In4BaGe2(001) slab (P42/mnm), 6.7 Å film by DFT (PBEsol) => mean density of states in a window of roughly ±0.2 eV centred on EF 0.436 states/eV per atom
Bi2GaHf6(10-10) slab (P-62m), 19.7 Å film by DFT (PBEsol) => mean density of states in a window of roughly ±0.2 eV centred on EF 0.733 states/eV per atom